First-principles data

| compound | system | theory | remark | core-level O 1s binding-energy shift (relative to its element's mean in the defect-free film) [eV] |
|---|---|---|---|---|
| amorphous InGaZnO4 (cooled at 270 K/ps) | O atom (neighbours Ga at 1.87 Å (which has 5 O), In at 2.05 Å (5 O), In at 2.14 Å (6 O); 1.94 Å from the defect) at an O vacancy (charge +2; the missing O was bonded to 3 In; nearest metals In at 2.3 Å, In at 2.5 Å, In at 2.7 Å, In at 3.2 Å and Ga at 3.5 Å) | r2SCAN ΔSCF | not checked against measurements; a learned potential made the glass; without the cell's charged background, about 0.2 eV higher per unit of positive charge | -0.64 |